DFT results

DSH predicts that CsSrCaO6Br (space group R3) (on the lattice of CsSrCaO6I) has a theoretical lowest direct bandgap of 5.118 eV. When SrCl2 (Fm-3m) is measured, the band gap is 7.5 eV. evGW0@r²SCAN gives SrCl2 (space group P63/mmc) a theoretical lowest direct bandgap of 6.572 eV.